{"compound": "trigonal calcium aluminum carbide CaAl2C2", "space_group": "No. 164", "method": "the RPA on formation and cohesion (on r2SCAN's orbitals)", "RPA formation energy [eV atom⁻¹]": -0.40, "E_coh (RPA) [eV atom⁻¹]": 4.84}
{"compound": "monoclinic CaAlO(AsO4)", "space_group": "No. 15", "method": "the RPA on formation and cohesion (on r2SCAN's orbitals)", "RPA formation energy [eV atom⁻¹]": -2.67, "E_coh (RPA) [eV atom⁻¹]": 5.15}
{"compound": "tetragonal intermetallic Sc5Ir2Bi", "space_group": "No. 140", "method": "the RPA on formation and cohesion (on r2SCAN's orbitals)", "RPA formation energy [eV atom⁻¹]": -0.74, "E_coh (RPA) [eV atom⁻¹]": 5.33}
{"compound": "SrZrAs2", "space_group": "R-3m", "method": "the RPA on formation and cohesion (on r2SCAN's orbitals)", "remark": "from hcp Zr and grey As", "RPA formation energy [eV atom⁻¹]": -1.27}
{"compound": "monoclinic intermetallic SrZn2Sn2", "space_group": "No. 11", "method": "the RPA on formation and cohesion (on r2SCAN's orbitals)", "remark": "from white Sn", "RPA formation energy [eV atom⁻¹]": -0.43}
{"compound": "triclinic copper aluminum telluride CuAl3Te5", "space_group": "No. 1", "method": "the RPA on formation and cohesion (on r2SCAN's orbitals)", "RPA formation energy [eV atom⁻¹]": -0.57, "E_coh (RPA) [eV atom⁻¹]": 3.24}
{"compound": "orthorhombic intermetallic Sr2Sn", "space_group": "No. 62", "method": "the RPA on formation and cohesion (on r2SCAN's orbitals)", "remark": "from white Sn", "RPA formation energy [eV atom⁻¹]": -0.74}
{"compound": "hexagonal intermetallic BaAgBi", "space_group": "No. 194", "method": "the RPA on formation and cohesion (on r2SCAN's orbitals)", "RPA formation energy [eV atom⁻¹]": -0.78, "E_coh (RPA) [eV atom⁻¹]": 3.13}
{"compound": "monoclinic Be2B2O5", "space_group": "No. 4", "method": "the RPA on formation and cohesion (on r2SCAN's orbitals)", "RPA formation energy [eV atom⁻¹]": -2.80, "E_coh (RPA) [eV atom⁻¹]": 6.12}
{"compound": "rhombohedral aluminium carbide", "space_group": "No. 166", "method": "the RPA on formation and cohesion (on r2SCAN's orbitals)", "RPA formation energy [eV atom⁻¹]": -0.30, "E_coh (RPA) [eV atom⁻¹]": 5.19, "observed": "formation enthalpy = -0.32 eV/atom (298 K)"}
{"compound": "delafossite copper scandium oxide", "space_group": "No. 166", "method": "the RPA on formation and cohesion (on r2SCAN's orbitals)", "RPA formation energy [eV atom⁻¹]": -2.63, "E_coh (RPA) [eV atom⁻¹]": 5.66}
{"compound": "tetragonal tungsten germanide W2Ge", "space_group": "No. 129", "method": "the RPA on formation and cohesion (on r2SCAN's orbitals)", "RPA formation energy [eV atom⁻¹]": 0.06, "E_coh (RPA) [eV atom⁻¹]": 6.85}
{"compound": "rhombohedral Na2B6Se3", "space_group": "No. 167", "method": "the RPA on formation and cohesion (on r2SCAN's orbitals)", "RPA formation energy [eV atom⁻¹]": -0.39, "E_coh (RPA) [eV atom⁻¹]": 4.27}
{"compound": "hexagonal intermetallic SrPtAl", "space_group": "No. 187", "method": "the RPA on formation and cohesion (on r2SCAN's orbitals)", "RPA formation energy [eV atom⁻¹]": -0.81, "E_coh (RPA) [eV atom⁻¹]": 4.25}
{"compound": "tetragonal intermetallic MnFeCo2", "space_group": "No. 123", "method": "the RPA on formation and cohesion (on r2SCAN's orbitals)", "remark": "from α-Mn and ferromagnetic hcp Co", "RPA formation energy [eV atom⁻¹]": -0.05}
{"compound": "monoclinic intermetallic Pd7In5", "space_group": "No. 10", "method": "the RPA on formation and cohesion (on r2SCAN's orbitals)", "remark": "from fcc In", "RPA formation energy [eV atom⁻¹]": -0.60}